Relaxed structures from a DFT study of a Ga vacancy near the interface of pseudomorphic Al0.5Ga0.5N on GaN(0001)

They can include metastable forms and reference structures, such as a clean host or a free molecule. Learned potentials proposed many of the starting structures, and made any amorphous part.

A periodic cell (Al40Ga119N160, charge +1), relaxed in r2SCAN:
319
Lattice="12.7344 0 0 0 11.0283 0 0 0 25.6158" pbc="T T T"
N 9.587 1.844 0.7
N 3.212 1.855 0.689
N 6.398 1.852 0.733
N 1.609 4.601 0.706
N 4.8 4.616 0.733
N 7.987 4.606 0.685
N 0.018 7.372 0.708
N 3.198 7.378 0.747
N 6.384 7.366 0.686
N 9.576 7.36 0.737
N 4.783 10.123 0.701
N 7.98 10.12 0.733
N 11.165 10.12 0.711
N 0.039 1.842 0.758
N 11.178 4.601 0.75
N 1.61 10.139 0.758
Ga 4.797 0.937 1.337
Ga 7.995 0.932 1.348
Ga 3.209 3.687 1.339
Ga 6.399 3.696 1.342
Ga 9.572 3.683 1.344
Ga 1.605 6.442 1.348
Ga 7.972 6.442 1.336
Ga 4.797 6.459 1.349
Ga 6.378 9.202 1.336
Ga 1.646 0.949 1.378
Ga 11.175 0.927 1.366
Ga 0.031 3.675 1.378
Ga 11.17 6.444 1.361
Ga 0.021 9.207 1.368
Ga 3.195 9.217 1.375
Ga 9.573 9.199 1.353
N 4.82 0.948 3.304
N 8.009 0.931 3.306
N 3.227 3.703 3.306
N 6.402 3.703 3.297
N 9.583 3.682 3.307
N 1.607 6.44 3.314
N 7.971 6.448 3.299
N 11.174 6.434 3.324
N 4.786 6.476 3.308
N 6.373 9.212 3.3
N 9.568 9.193 3.311
N 11.208 0.927 3.35
N 1.699 0.977 3.369
N 0.04 3.643 3.359
N 0.039 9.224 3.353
N 3.169 9.237 3.355
Ga 9.596 1.847 3.944
Ga 6.423 1.865 3.917
Ga 1.626 4.602 3.935
Ga 4.819 4.638 3.919
Ga 7.993 4.611 3.932
Ga 11.18 4.585 3.946
Ga 0.024 7.366 3.948
Ga 3.188 7.384 3.941
Ga 6.385 7.377 3.935
Ga 9.568 7.35 3.935
Ga 4.789 10.138 3.93
Ga 7.973 10.119 3.93
Ga 0.089 1.801 3.998
Ga 3.29 1.901 4.027
Ga 11.147 10.107 3.954
Ga 1.601 10.197 3.996
N 9.6 1.827 5.902
N 6.41 1.871 5.871
N 1.652 4.543 5.889
N 11.221 4.524 5.907
N 4.812 4.647 5.873
N 8 4.604 5.888
N 9.565 7.32 5.893
N 0.023 7.358 5.906
N 3.15 7.44 5.902
N 6.361 7.388 5.892
N 7.943 10.113 5.887
N 11.091 10.068 5.904
N 4.73 10.196 5.883
N 0.182 1.579 6.067
N 1.452 10.381 6.064
Ga 4.733 1.048 6.432
Ga 3.275 3.591 6.435
Ga 7.971 0.92 6.524
Ga 6.398 3.706 6.508
Ga 9.579 3.666 6.533
Ga 1.611 6.419 6.53
Ga 7.953 6.439 6.524
Ga 11.163 6.398 6.529
Ga 4.76 6.481 6.521
Ga 6.335 9.232 6.521
Ga 9.508 9.155 6.534
N 1.417 0.812 6.594
Ga 11.131 0.841 6.57
Ga 0.093 3.601 6.557
Ga 12.664 9.19 6.569
Ga 3.15 9.3 6.552
N 1.457 0.838 8.186
N 4.726 0.924 8.399
N 3.167 3.638 8.402
N 7.921 0.908 8.476
N 11.078 0.879 8.502
N 12.725 3.643 8.485
N 6.354 3.674 8.461
N 9.534 3.659 8.482
N 1.576 6.41 8.475
N 4.747 6.427 8.471
N 7.933 6.424 8.476
N 11.121 6.402 8.48
N 12.671 9.144 8.501
N 3.147 9.191 8.481
N 6.329 9.19 8.469
N 9.507 9.164 8.486
Ga 3.12 1.804 8.992
Ga 6.325 1.836 9.087
Ga 9.503 1.827 9.127
Ga 12.667 1.801 9.068
Ga 1.591 4.569 9.092
Ga 4.754 4.577 9.085
Ga 7.943 4.588 9.113
Ga 11.124 4.57 9.119
Ga 3.161 7.341 9.112
Ga 6.343 7.348 9.109
Ga 9.526 7.327 9.121
Ga 12.71 7.309 9.125
Ga 1.527 10.065 9.067
Ga 4.746 10.119 9.089
Ga 7.922 10.098 9.119
Ga 11.088 10.074 9.143
N 3.128 1.808 10.966
N 6.329 1.825 11.045
N 12.714 1.808 11.022
N 1.579 4.578 11.041
N 4.744 4.576 11.043
N 1.556 10.106 11.02
N 4.75 10.106 11.039
N 9.523 1.827 11.072
N 7.94 4.584 11.063
N 11.123 4.574 11.07
N 3.158 7.343 11.062
N 6.345 7.343 11.059
N 9.529 7.333 11.074
N 12.718 7.332 11.07
N 7.929 10.095 11.071
N 11.113 10.09 11.081
Ga 1.564 0.903 11.686
Ga 4.732 0.912 11.677
Ga 7.925 0.908 11.699
Ga 11.115 0.903 11.706
Ga 3.158 3.645 11.677
Ga 6.343 3.665 11.688
Ga 9.526 3.663 11.716
Ga 12.722 3.654 11.681
Ga 1.574 6.413 11.708
Ga 4.753 6.418 11.691
Ga 7.933 6.42 11.713
Ga 11.123 6.415 11.709
Ga 3.158 9.187 11.678
Ga 6.335 9.18 11.706
Ga 9.52 9.172 11.712
Ga 12.709 9.173 11.705
N 1.607 0.927 13.632
N 4.718 0.896 13.646
N 7.969 0.929 13.648
N 3.137 3.638 13.646
N 0.019 3.679 13.634
N 6.381 3.685 13.64
N 4.79 6.44 13.642
N 3.194 9.202 13.631
N 11.097 0.893 13.668
N 9.504 3.65 13.676
N 1.547 6.401 13.669
N 7.91 6.407 13.675
N 11.159 6.44 13.655
N 6.314 9.165 13.669
N 9.563 9.198 13.658
N 12.691 9.162 13.667
Al 1.58 4.58 14.249
Al 4.755 10.104 14.248
Al 3.166 1.828 14.253
Ga 6.346 1.831 14.265
Al 9.534 1.829 14.258
Ga 12.721 1.829 14.27
Ga 4.758 4.584 14.263
Al 7.942 4.586 14.259
Ga 11.133 4.583 14.271
Ga 3.17 7.346 14.264
Al 6.349 7.344 14.257
Ga 9.536 7.342 14.278
Al 12.722 7.341 14.258
Ga 1.578 10.101 14.269
Ga 7.94 10.102 14.274
Al 11.128 10.1 14.258
N 3.14 1.813 16.147
N 1.552 4.568 16.145
N 4.731 10.088 16.145
N 0.022 1.849 16.226
N 6.384 1.85 16.224
N 9.509 1.812 16.153
N 4.794 4.606 16.222
N 7.916 4.57 16.154
N 11.167 4.605 16.229
N 6.324 7.329 16.152
N 12.694 7.328 16.153
N 3.204 7.366 16.223
N 9.572 7.363 16.234
N 1.613 10.123 16.225
N 7.978 10.121 16.231
N 11.102 10.085 16.153
Al 1.589 0.917 16.799
Ga 4.757 0.91 16.801
Al 7.954 0.918 16.797
Ga 11.127 0.909 16.803
Al -0.001 3.673 16.798
Ga 3.167 3.666 16.801
Al 6.362 3.674 16.796
Ga 9.535 3.666 16.802
Ga 1.577 6.422 16.799
Al 4.771 6.431 16.795
Ga 7.942 6.424 16.804
Al 11.141 6.43 16.799
Al 3.18 9.189 16.796
Ga 6.348 9.182 16.801
Al 9.547 9.188 16.799
Ga 12.719 9.18 16.803
N 1.626 0.939 18.693
N 7.993 0.94 18.693
N 0.036 3.695 18.693
N 6.4 3.696 18.692
N 4.808 6.453 18.691
N 11.178 6.452 18.695
N 3.217 9.21 18.692
N 9.585 9.211 18.695
N 4.741 0.9 18.762
N 11.111 0.9 18.764
N 3.15 3.656 18.762
N 9.519 3.657 18.763
N 1.559 6.413 18.761
N 7.926 6.414 18.764
N 6.332 9.172 18.762
N 12.702 9.171 18.764
Ga 0.008 1.842 19.337
Al 3.179 1.835 19.335
Ga 6.374 1.842 19.335
Al 9.547 1.835 19.335
Al 1.587 4.593 19.336
Ga 4.782 4.6 19.335
Al 7.955 4.592 19.334
Ga 11.151 4.599 19.337
Al 6.362 7.35 19.333
Al 12.731 7.349 19.337
Ga 3.19 7.357 19.336
Ga 9.559 7.356 19.337
Ga 1.599 10.113 19.337
Al 4.77 10.107 19.334
Ga 7.966 10.114 19.335
Al 11.139 10.107 19.337
N 3.155 1.822 21.231
N 9.526 1.821 21.231
N 1.563 4.579 21.232
N 7.933 4.577 21.229
N 6.338 7.336 21.229
N 12.707 7.336 21.233
N 4.745 10.093 21.23
N 11.116 10.093 21.233
N 0.04 1.86 21.302
N 6.406 1.86 21.3
N 4.813 4.618 21.3
N 11.183 4.617 21.303
N 3.22 7.375 21.302
N 9.591 7.374 21.302
N 1.629 10.132 21.302
N 7.998 10.131 21.301
Al 1.604 0.926 21.872
Ga 4.775 0.918 21.868
Al 7.974 0.926 21.87
Ga 11.144 0.917 21.873
Al 0.013 3.682 21.874
Ga 3.182 3.677 21.869
Al 6.38 3.684 21.868
Ga 9.552 3.675 21.869
Ga 1.59 6.433 21.874
Al 4.786 6.442 21.869
Ga 7.958 6.433 21.865
Al 11.157 6.439 21.874
Ga 0 9.19 21.874
Al 3.194 9.198 21.873
Ga 6.365 9.191 21.867
Al 9.565 9.197 21.872
N 1.644 0.949 23.773
N 4.757 0.908 23.832
N 8.015 0.949 23.769
N 11.13 0.906 23.84
N 0.053 3.701 23.776
N 3.163 3.667 23.834
N 6.419 3.707 23.766
N 9.536 3.663 23.835
N 1.57 6.421 23.841
N 7.939 6.422 23.829
N 4.822 6.466 23.769
N 11.197 6.46 23.775
N 3.229 9.223 23.774
N 6.344 9.181 23.832
N 9.605 9.22 23.773
N 12.716 9.18 23.841
Ga 0.026 1.846 24.407
Al 3.199 1.847 24.401
Al 9.571 1.843 24.409
Ga 6.391 1.85 24.39
Al 1.603 4.601 24.412
Ga 4.796 4.61 24.391
Al 7.975 4.603 24.399
Ga 11.168 4.604 24.403
Al 0.012 7.362 24.415
Ga 3.2 7.369 24.401
Al 6.379 7.361 24.4
Ga 9.572 7.361 24.395
Ga 1.61 10.126 24.407
Al 4.784 10.117 24.408
Ga 7.979 10.12 24.392
Al 11.158 10.116 24.416

A periodic cell (Al40Ga119N160, charge +1, net moment 2 μB), relaxed in r2SCAN:
319
Lattice="12.7344 0 0 0 11.0283 0 0 0 25.6158" pbc="T T T"
N 0.001 1.84 0.728
N 3.182 1.839 0.681
N 6.37 1.841 0.724
N 9.547 1.839 0.679
N 1.589 4.599 0.676
N 4.779 4.598 0.723
N 7.957 4.594 0.681
N 11.142 4.598 0.724
N 12.731 7.35 0.678
N 3.185 7.352 0.723
N 6.365 7.352 0.68
N 9.551 7.354 0.726
N 1.593 10.11 0.727
N 4.776 10.108 0.675
N 7.96 10.111 0.725
N 11.137 10.108 0.675
Ga 1.597 0.923 1.325
Ga 4.775 0.914 1.319
Ga 7.963 0.922 1.341
Ga 11.132 0.914 1.32
Ga 0.004 3.686 1.332
Ga 3.178 3.681 1.319
Ga 6.372 3.68 1.342
Ga 9.544 3.674 1.33
Ga 1.586 6.434 1.328
Ga 4.781 6.438 1.341
Ga 7.953 6.43 1.33
Ga 11.145 6.437 1.341
Ga 3.193 9.191 1.331
Ga 6.363 9.187 1.329
Ga 9.553 9.192 1.341
Ga 12.722 9.185 1.319
N 1.593 0.921 3.308
N 4.777 0.914 3.283
N 7.96 0.92 3.302
N 11.136 0.914 3.285
N 0.004 3.684 3.293
N 3.178 3.684 3.282
N 6.367 3.677 3.303
N 9.549 3.674 3.296
N 1.589 6.438 3.295
N 4.776 6.436 3.301
N 7.956 6.431 3.294
N 11.143 6.434 3.301
N 3.191 9.192 3.29
N 6.365 9.189 3.294
N 9.55 9.19 3.302
N 12.724 9.189 3.282
Ga 3.187 1.843 3.885
Ga 6.366 1.838 3.921
Ga 9.55 1.838 3.925
Ga 12.731 1.839 3.884
Ga 1.592 4.601 3.923
Ga 4.774 4.597 3.921
Ga 7.959 4.595 3.929
Ga 11.14 4.596 3.922
Ga 3.184 7.354 3.921
Ga 6.369 7.352 3.928
Ga 9.547 7.35 3.924
Ga 12.731 7.354 3.925
Ga 1.589 10.106 3.882
Ga 4.778 10.109 3.923
Ga 7.957 10.108 3.924
Ga 11.139 10.108 3.923
N 12.542 1.95 5.816
N 3.385 1.959 5.812
N 1.588 9.879 5.81
N 6.372 1.839 5.886
N 9.544 1.838 5.888
N 1.592 4.609 5.889
N 4.78 4.605 5.886
N 7.959 4.593 5.89
N 11.137 4.598 5.887
N 9.545 7.349 5.887
N 12.726 7.346 5.889
N 3.187 7.351 5.887
N 6.37 7.352 5.889
N 4.785 10.106 5.889
N 7.958 10.108 5.887
N 11.132 10.104 5.889
Ga 4.808 0.889 6.548
Ga 7.958 0.911 6.528
Ga 11.109 0.888 6.549
Ga 0.009 3.722 6.549
Ga 3.177 3.727 6.546
Ga 6.368 3.677 6.525
Ga 9.547 3.676 6.526
Ga 1.591 6.449 6.528
Ga 4.785 6.439 6.528
Ga 7.958 6.429 6.525
Ga 11.13 6.435 6.528
Ga 3.227 9.182 6.548
Ga 6.378 9.184 6.527
Ga 9.538 9.182 6.527
Ga 12.688 9.177 6.546
N 4.782 0.915 8.487
N 7.957 0.917 8.483
N 11.133 0.915 8.488
N 3.183 3.689 8.486
N 6.365 3.675 8.482
N 9.549 3.675 8.481
N 12.732 3.688 8.49
N 1.59 6.436 8.482
N 4.777 6.436 8.483
N 7.957 6.433 8.481
N 11.137 6.435 8.483
N 3.19 9.187 8.49
N 6.366 9.191 8.482
N 9.548 9.191 8.484
N 12.723 9.186 8.487
N 1.587 0.922 8.736
Ga 6.374 1.841 9.128
Ga 9.539 1.842 9.126
Ga 3.227 1.867 9.126
Ga 12.685 1.865 9.134
Ga 1.591 4.603 9.135
Ga 4.783 4.603 9.127
Ga 7.958 4.598 9.12
Ga 11.129 4.602 9.128
Ga 3.185 7.343 9.129
Ga 12.729 7.343 9.126
Ga 6.37 7.354 9.123
Ga 9.544 7.353 9.126
Ga 1.588 10.058 9.13
Ga 4.782 10.107 9.135
Ga 7.956 10.107 9.127
Ga 11.135 10.107 9.135
N 3.19 1.844 11.079
N 6.364 1.837 11.079
N 9.549 1.84 11.074
N 12.721 1.843 11.089
N 1.592 4.599 11.079
N 4.772 4.596 11.079
N 7.959 4.597 11.072
N 11.136 4.596 11.08
N -0.001 7.353 11.075
N 3.18 7.35 11.08
N 6.368 7.354 11.073
N 9.546 7.352 11.079
N 1.587 10.101 11.086
N 4.777 10.111 11.079
N 7.954 10.109 11.08
N 11.141 10.111 11.079
Ga 1.59 0.921 11.709
Ga 4.778 0.917 11.729
Ga 7.958 0.919 11.715
Ga 11.131 0.917 11.73
Ga 3.181 3.683 11.729
Ga 6.368 3.678 11.713
Ga 9.545 3.676 11.724
Ga 12.731 3.686 11.72
Ga 1.588 6.436 11.728
Ga 4.777 6.435 11.715
Ga 7.955 6.432 11.723
Ga 11.139 6.435 11.715
Ga 3.188 9.188 11.719
Ga 6.366 9.188 11.726
Ga 9.547 9.19 11.716
Ga 12.724 9.186 11.729
N 1.621 0.939 13.657
N 4.743 0.902 13.686
N 7.989 0.938 13.662
N 11.109 0.902 13.688
N 0.029 3.696 13.664
N 3.151 3.66 13.686
N 6.397 3.695 13.661
N 9.518 3.659 13.685
N 1.559 6.417 13.686
N 7.926 6.416 13.684
N 4.805 6.453 13.662
N 11.172 6.453 13.662
N 3.213 9.209 13.664
N 6.335 9.173 13.686
N 9.58 9.209 13.663
N 12.701 9.173 13.687
Ga 0 1.84 14.284
Al 3.182 1.839 14.271
Ga 6.368 1.841 14.285
Al 9.548 1.84 14.273
Al 1.59 4.597 14.273
Ga 4.776 4.597 14.285
Al 7.957 4.596 14.271
Ga 11.14 4.598 14.285
Ga 3.184 7.353 14.286
Al 6.366 7.353 14.271
Ga 9.549 7.354 14.284
Al 12.732 7.352 14.273
Ga 1.591 10.112 14.284
Al 4.775 10.11 14.273
Ga 7.958 10.111 14.285
Al 11.139 10.11 14.273
N 3.148 1.82 16.162
N 9.516 1.82 16.164
N 0.028 1.856 16.238
N 6.395 1.856 16.238
N 1.557 4.577 16.164
N 4.803 4.613 16.238
N 7.924 4.577 16.163
N 11.17 4.613 16.239
N 6.332 7.334 16.163
N 12.7 7.334 16.164
N 3.212 7.37 16.239
N 9.579 7.37 16.238
N 1.62 10.128 16.238
N 4.741 10.091 16.163
N 7.987 10.127 16.239
N 11.108 10.091 16.164
Al 1.595 0.923 16.806
Ga 4.765 0.915 16.811
Al 7.962 0.923 16.806
Ga 11.133 0.915 16.811
Al 0.003 3.68 16.806
Ga 3.174 3.672 16.811
Al 6.37 3.68 16.806
Ga 9.541 3.672 16.811
Ga 1.582 6.43 16.811
Al 4.779 6.437 16.806
Ga 7.949 6.429 16.81
Al 11.145 6.437 16.806
Al 3.186 9.194 16.806
Ga 6.358 9.186 16.811
Al 9.553 9.194 16.806
Ga 12.725 9.187 16.811
N 1.625 0.94 18.698
N 7.992 0.94 18.697
N 0.033 3.697 18.698
N 6.401 3.697 18.697
N 4.809 6.454 18.697
N 11.176 6.454 18.698
N 3.217 9.212 18.697
N 9.584 9.211 18.698
N 4.742 0.902 18.767
N 11.109 0.902 18.767
N 3.15 3.658 18.767
N 9.517 3.659 18.767
N 1.558 6.416 18.767
N 7.926 6.416 18.767
N 6.334 9.173 18.767
N 12.701 9.173 18.767
Ga 0.006 1.843 19.337
Al 3.178 1.836 19.336
Ga 6.373 1.844 19.337
Al 9.545 1.837 19.336
Al 1.586 4.593 19.336
Ga 4.782 4.601 19.337
Al 7.953 4.594 19.336
Ga 11.149 4.601 19.337
Ga 3.19 7.358 19.337
Al 6.362 7.35 19.335
Ga 9.557 7.357 19.337
Al 12.728 7.351 19.336
Ga 1.598 10.115 19.337
Al 4.77 10.108 19.336
Ga 7.965 10.115 19.337
Al 11.137 10.108 19.336
N 3.147 1.818 21.228
N 9.514 1.818 21.228
N 1.555 4.575 21.228
N 7.922 4.576 21.227
N 6.331 7.332 21.227
N 12.697 7.333 21.227
N 4.739 10.09 21.228
N 11.106 10.09 21.228
N 0.03 1.857 21.298
N 6.397 1.857 21.298
N 4.806 4.614 21.297
N 11.172 4.614 21.298
N 3.214 7.371 21.297
N 9.58 7.371 21.297
N 1.622 10.129 21.299
N 7.989 10.128 21.297
Al 1.595 0.923 21.865
Ga 4.766 0.915 21.863
Al 7.962 0.922 21.864
Ga 11.132 0.915 21.863
Al 0.003 3.68 21.864
Ga 3.174 3.672 21.863
Al 6.371 3.68 21.864
Ga 9.54 3.672 21.863
Ga 1.582 6.429 21.861
Al 4.779 6.437 21.864
Ga 7.949 6.429 21.863
Al 11.145 6.437 21.864
Al 3.187 9.194 21.864
Ga 6.358 9.185 21.862
Al 9.553 9.193 21.864
Ga 12.724 9.186 21.862
N 1.627 0.941 23.763
N 4.741 0.901 23.824
N 7.994 0.94 23.76
N 11.107 0.901 23.825
N 0.034 3.698 23.761
N 3.149 3.658 23.824
N 6.403 3.698 23.76
N 9.515 3.657 23.824
N 1.557 6.415 23.822
N 7.924 6.414 23.824
N 4.811 6.455 23.76
N 11.177 6.455 23.76
N 3.219 9.212 23.761
N 6.333 9.171 23.823
N 9.585 9.211 23.76
N 12.699 9.171 23.824
Ga 0.003 1.842 24.383
Al 3.181 1.838 24.391
Ga 6.373 1.843 24.383
Al 9.546 1.838 24.393
Al 1.588 4.596 24.39
Ga 4.781 4.6 24.383
Al 7.956 4.595 24.395
Ga 11.145 4.6 24.384
Ga 3.188 7.354 24.383
Al 6.364 7.352 24.394
Ga 9.554 7.356 24.386
Al 12.73 7.35 24.392
Ga 1.596 10.112 24.382
Al 4.774 10.108 24.39
Ga 7.963 10.113 24.385
Al 11.137 10.108 24.39

A periodic cell (Al40Ga119N160, charge -1, net moment 2 μB), relaxed in r2SCAN:
319
Lattice="12.7344 0 0 0 11.0283 0 0 0 25.6158" pbc="T T T"
N 0.003 1.843 0.721
N 3.185 1.841 0.671
N 6.372 1.842 0.722
N 9.549 1.84 0.679
N 1.591 4.601 0.672
N 4.78 4.599 0.722
N 7.958 4.595 0.683
N 11.143 4.599 0.725
N -0.001 7.352 0.678
N 3.187 7.354 0.723
N 6.367 7.353 0.682
N 9.553 7.355 0.729
N 1.595 10.112 0.721
N 4.778 10.109 0.672
N 7.962 10.113 0.727
N 11.14 10.109 0.675
Ga 1.603 0.927 1.344
Ga 4.772 0.917 1.339
Ga 11.138 0.917 1.336
Ga 0.009 3.685 1.347
Ga 3.179 3.677 1.339
Ga 9.547 3.674 1.346
Ga 1.588 6.433 1.344
Ga 7.954 6.431 1.345
Ga 3.194 9.195 1.347
Ga 6.362 9.19 1.344
Ga 12.729 9.189 1.336
Ga 7.964 0.925 1.357
Ga 6.371 3.68 1.359
Ga 4.782 6.437 1.357
Ga 11.15 6.438 1.357
Ga 9.557 9.196 1.356
N 1.601 0.927 3.291
N 4.78 0.914 3.279
N 7.964 0.923 3.307
N 11.142 0.916 3.286
N 0.007 3.685 3.292
N 3.178 3.687 3.279
N 6.367 3.677 3.308
N 9.553 3.676 3.302
N 1.591 6.442 3.3
N 4.778 6.438 3.307
N 7.958 6.431 3.301
N 11.148 6.437 3.308
N 3.192 9.196 3.292
N 6.369 9.19 3.298
N 9.554 9.192 3.307
N 12.73 9.194 3.287
Ga 0.017 1.836 3.916
Ga 6.358 1.834 3.948
Ga 9.558 1.836 3.946
Ga 1.599 4.599 3.942
Ga 4.766 4.593 3.948
Ga 7.959 4.592 3.945
Ga 11.15 4.593 3.942
Ga 0.004 7.362 3.946
Ga 3.185 7.362 3.942
Ga 6.368 7.354 3.945
Ga 9.552 7.352 3.94
Ga 1.596 10.13 3.912
Ga 4.777 10.118 3.941
Ga 7.959 10.112 3.94
Ga 11.147 10.114 3.941
Ga 3.191 1.846 3.97
N 3.299 1.908 5.833
N 12.555 1.943 5.819
N 1.591 9.897 5.818
N 6.384 1.832 5.898
N 9.552 1.834 5.9
N 1.597 4.611 5.894
N 4.78 4.616 5.899
N 7.962 4.593 5.899
N 11.143 4.601 5.898
N 3.192 7.359 5.898
N 6.374 7.36 5.899
N 9.549 7.352 5.897
N 12.729 7.352 5.901
N 4.788 10.112 5.894
N 7.963 10.109 5.896
N 11.136 10.105 5.897
Ga 4.736 0.932 6.527
Ga 7.957 0.918 6.537
Ga 3.174 3.642 6.526
Ga 6.356 3.67 6.524
Ga 9.555 3.673 6.532
Ga 1.599 6.442 6.533
Ga 4.78 6.436 6.536
Ga 7.957 6.43 6.532
Ga 11.14 6.434 6.537
Ga 6.37 9.198 6.534
Ga 9.545 9.188 6.536
Ga 11.141 0.898 6.559
Ga 0.026 3.694 6.553
Ga 3.214 9.206 6.556
Ga 12.71 9.195 6.56
N 4.775 0.917 8.487
N 7.956 0.918 8.495
N 11.13 0.915 8.499
N 3.182 3.679 8.487
N 6.364 3.675 8.488
N 9.548 3.675 8.489
N 12.73 3.681 8.498
N 1.59 6.433 8.491
N 4.775 6.434 8.495
N 7.957 6.433 8.489
N 11.137 6.431 8.494
N 3.185 9.186 8.5
N 6.366 9.191 8.491
N 9.547 9.189 8.495
N 12.724 9.181 8.5
N 1.571 0.907 8.624
Ga 0.024 1.818 9.105
Ga 3.141 1.815 9.074
Ga 6.353 1.834 9.117
Ga 9.549 1.837 9.124
Ga 1.596 4.588 9.12
Ga 4.765 4.587 9.116
Ga 7.955 4.592 9.117
Ga 11.141 4.59 9.125
Ga 0.001 7.35 9.125
Ga 3.18 7.354 9.125
Ga 6.364 7.354 9.12
Ga 9.547 7.351 9.125
Ga 1.585 10.14 9.107
Ga 4.77 10.119 9.122
Ga 7.954 10.11 9.125
Ga 11.144 10.111 9.132
N 3.196 1.846 11.082
N 6.364 1.836 11.083
N 9.545 1.838 11.082
N 12.708 1.847 11.102
N 1.59 4.596 11.082
N 4.773 4.595 11.082
N 7.958 4.596 11.077
N 11.133 4.595 11.087
N 3.181 7.346 11.087
N 12.731 7.347 11.083
N 6.368 7.354 11.08
N 9.544 7.351 11.086
N 1.585 10.082 11.103
N 4.775 10.109 11.083
N 7.954 10.107 11.087
N 11.14 10.108 11.088
Ga 1.589 0.918 11.66
Ga 4.764 0.922 11.712
Ga 7.954 0.92 11.707
Ga 11.137 0.921 11.722
Ga 3.18 3.668 11.711
Ga 6.364 3.674 11.703
Ga 9.545 3.673 11.717
Ga 12.731 3.674 11.708
Ga 1.588 6.429 11.718
Ga 4.774 6.431 11.705
Ga 7.953 6.43 11.717
Ga 11.14 6.432 11.709
Ga 3.179 9.188 11.709
Ga 6.36 9.19 11.718
Ga 9.549 9.191 11.71
Ga 12.733 9.185 11.722
N 1.62 0.937 13.649
N 4.745 0.899 13.69
N 7.987 0.937 13.665
N 11.104 0.898 13.695
N 0.028 3.699 13.669
N 3.15 3.661 13.689
N 6.397 3.694 13.663
N 9.516 3.657 13.689
N 1.558 6.416 13.69
N 7.925 6.414 13.688
N 4.806 6.451 13.664
N 11.17 6.451 13.666
N 3.217 9.206 13.67
N 6.335 9.171 13.689
N 9.578 9.207 13.667
N 12.696 9.169 13.695
Ga 0.003 1.836 14.264
Al 3.178 1.836 14.252
Ga 6.364 1.838 14.274
Al 9.548 1.837 14.266
Al 1.591 4.596 14.264
Ga 4.773 4.594 14.274
Al 7.956 4.594 14.264
Ga 11.141 4.595 14.277
Ga 3.183 7.353 14.276
Al 6.365 7.352 14.264
Ga 9.549 7.352 14.277
Al 12.732 7.352 14.266
Ga 1.591 10.115 14.264
Al 4.774 10.109 14.264
Ga 7.957 10.11 14.276
Al 11.139 10.108 14.267
N 3.148 1.819 16.156
N 9.515 1.82 16.164
N 0.028 1.855 16.234
N 6.395 1.856 16.238
N 1.557 4.576 16.163
N 4.804 4.612 16.237
N 7.924 4.576 16.162
N 11.169 4.612 16.239
N 6.333 7.333 16.162
N 12.699 7.332 16.164
N 3.212 7.368 16.239
N 9.578 7.369 16.239
N 1.62 10.127 16.234
N 4.742 10.09 16.163
N 7.987 10.127 16.239
N 11.106 10.089 16.165
Al 1.594 0.921 16.793
Ga 4.764 0.915 16.799
Al 7.961 0.922 16.799
Ga 11.134 0.915 16.8
Al 0.003 3.677 16.796
Ga 3.174 3.67 16.799
Al 6.369 3.679 16.798
Ga 9.541 3.672 16.803
Ga 1.583 6.428 16.803
Al 4.778 6.435 16.798
Ga 7.949 6.428 16.803
Al 11.145 6.435 16.8
Al 3.185 9.193 16.795
Ga 6.357 9.186 16.803
Al 9.553 9.193 16.8
Ga 12.726 9.186 16.8
N 1.626 0.94 18.691
N 7.993 0.94 18.694
N 0.034 3.697 18.692
N 6.402 3.697 18.694
N 4.81 6.454 18.694
N 11.176 6.454 18.695
N 3.217 9.211 18.692
N 9.584 9.211 18.695
N 4.742 0.901 18.762
N 11.109 0.901 18.763
N 3.151 3.658 18.762
N 9.517 3.658 18.765
N 1.559 6.415 18.764
N 7.926 6.415 18.764
N 6.334 9.172 18.764
N 12.701 9.172 18.763
Ga 0.007 1.843 19.33
Al 3.178 1.836 19.329
Ga 6.373 1.843 19.331
Al 9.546 1.836 19.331
Al 1.587 4.593 19.329
Ga 4.782 4.6 19.331
Al 7.954 4.593 19.332
Ga 11.149 4.6 19.332
Al 6.362 7.35 19.332
Ga 3.19 7.357 19.331
Ga 9.557 7.357 19.333
Al 12.729 7.351 19.331
Ga 1.598 10.115 19.329
Al 4.77 10.107 19.329
Ga 7.965 10.114 19.333
Al 11.137 10.107 19.33
N 3.148 1.819 21.221
N 9.515 1.819 21.223
N 1.556 4.576 21.221
N 7.923 4.576 21.224
N 6.332 7.332 21.224
N 12.698 7.333 21.223
N 4.74 10.089 21.222
N 11.106 10.09 21.223
N 0.031 1.857 21.292
N 6.399 1.858 21.293
N 4.807 4.615 21.292
N 11.173 4.615 21.294
N 3.215 7.372 21.292
N 9.581 7.371 21.295
N 1.623 10.129 21.291
N 7.99 10.129 21.294
Al 1.596 0.923 21.862
Ga 4.767 0.915 21.862
Al 7.963 0.923 21.865
Ga 11.133 0.915 21.863
Al 0.004 3.68 21.863
Ga 3.175 3.672 21.862
Al 6.372 3.68 21.865
Ga 9.541 3.672 21.865
Ga 1.583 6.43 21.862
Al 4.78 6.437 21.864
Ga 7.95 6.429 21.866
Al 11.147 6.437 21.865
Al 3.188 9.194 21.863
Ga 6.358 9.186 21.864
Al 9.555 9.194 21.865
Ga 12.725 9.186 21.863
N 1.629 0.942 23.755
N 4.743 0.901 23.817
N 7.996 0.941 23.757
N 11.108 0.901 23.82
N 0.036 3.7 23.756
N 3.15 3.659 23.817
N 6.405 3.699 23.757
N 9.516 3.658 23.821
N 1.558 6.416 23.817
N 7.925 6.414 23.823
N 4.813 6.456 23.757
N 11.178 6.456 23.758
N 3.22 9.212 23.755
N 6.335 9.171 23.82
N 9.586 9.212 23.758
N 12.7 9.172 23.819
Ga 0.006 1.843 24.39
Al 3.182 1.839 24.396
Ga 6.374 1.843 24.392
Al 9.548 1.838 24.4
Al 1.59 4.597 24.396
Ga 4.782 4.6 24.392
Al 7.956 4.594 24.403
Ga 11.147 4.6 24.393
Ga 3.19 7.356 24.392
Al 6.365 7.352 24.402
Ga 9.556 7.357 24.395
Al 12.732 7.352 24.399
Ga 1.598 10.114 24.389
Al 4.774 10.109 24.396
Ga 7.965 10.114 24.394
Al 11.139 10.109 24.397
